Calculated properties

formula  space group  method  result
Th5CoSb3  P63/mcm  r²SCAN+rVV10  hyperbolic bandwidth 0.00 eV; chroma C* 4; perceptual lightness L* 76; CIELAB a* 0.00; colour coordinate b* 4; lowest principal plasma energy 1.60 eV
ordered InSb₀.₅As₀.₅  P4̄m2, tetragonal  r²SCAN+rVV10  hyperbolic bandwidth 0.00 eV; chroma C* 2; perceptual lightness L* 68; CIELAB a* 1; colour coordinate b* 1; flat-surface absorptance averaged over the solar spectrum 62 %
NbNi4  Imma  DFT-r2SCAN  hyperbolic bandwidth 0.00 eV; chroma C* 2; perceptual lightness L* 85; CIELAB a* -2; colour coordinate b* 2; lowest principal plasma energy 1.54 eV
Ti3Sn  Pm-3m  r²SCAN+rVV10  hyperbolic bandwidth 0.00 eV; chroma C* 5; perceptual lightness L* 79; CIELAB a* -2; colour coordinate b* 5; lowest principal plasma energy 3.47 eV
LuAlB₄  Pbam, orthorhombic  DFT-r2SCAN  hyperbolic bandwidth 0.07 eV; chroma C* 4; perceptual lightness L* 74; CIELAB a* 2; colour coordinate b* 3; lowest principal plasma energy 3.22 eV
Mn₆Si₂B  P6̄2m, hexagonal  DFT-r2SCAN  hyperbolic bandwidth 0.00 eV; chroma C* 6; perceptual lightness L* 76.7; CIELAB a* 1; colour coordinate b* 6; lowest principal plasma energy 3.06 eV
Sc₄Pt₃Ga  R3̄m, rhombohedral  DFT-r2SCAN  hyperbolic bandwidth 0.00 eV; chroma C* 16.3; perceptual lightness L* 69; CIELAB a* 7; colour coordinate b* 15; lowest principal plasma energy 3.75 eV
Pd₃Te₂  Cmcm, orthorhombic  DFT-r2SCAN  hyperbolic bandwidth 0.00 eV; chroma C* 14; perceptual lightness L* 81; CIELAB a* 2; colour coordinate b* 14; lowest principal plasma energy 3.50 eV
La2Y2O  P4/mmm  r²SCAN+rVV10  hyperbolic bandwidth 0.00 eV; chroma C* 4; perceptual lightness L* 83; CIELAB a* -2; colour coordinate b* 4; lowest principal plasma energy 3.80 eV
Hf₂Sb₃Te  Pnnm, orthorhombic  r²SCAN+rVV10  hyperbolic bandwidth 0.00 eV; chroma C* 1; perceptual lightness L* 75; CIELAB a* 1; colour coordinate b* -1; lowest principal plasma energy 1.67 eV
ZrCo3Si2  C2/m  r²SCAN+rVV10  hyperbolic bandwidth 0.00 eV; chroma C* 5; perceptual lightness L* 78; CIELAB a* 0.00; colour coordinate b* 5; lowest principal plasma energy 1.07 eV
MnVS₃  P2₁/m, monoclinic  DFT-r2SCAN  hyperbolic bandwidth 0.00 eV; chroma C* 3; perceptual lightness L* 64; CIELAB a* 3; colour coordinate b* -2; lowest principal plasma energy 0.69 eV
Hf2Se  P63/mmc  r²SCAN+rVV10  hyperbolic bandwidth 0.00 eV; chroma C* 2; perceptual lightness L* 73; CIELAB a* -1; colour coordinate b* 1; lowest principal plasma energy 1.55 eV
CaZnGe  P6₃/mmc, hexagonal  DFT-r2SCAN  hyperbolic bandwidth 0.00 eV; chroma C* 8; perceptual lightness L* 81; CIELAB a* -3; colour coordinate b* 7; flat-surface absorptance averaged over the solar spectrum 48 %
IrCu2Ga7  P4/mnc  DFT-r2SCAN  hyperbolic bandwidth 0.00 eV; chroma C* 2; perceptual lightness L* 83; CIELAB a* -1; colour coordinate b* -2; lowest principal plasma energy 2.89 eV
Nb4InC2As  P-6m2  DFT-r2SCAN  hyperbolic bandwidth 0.00 eV; chroma C* 3; perceptual lightness L* 76.5; CIELAB a* -2; colour coordinate b* 1; lowest principal plasma energy 2.61 eV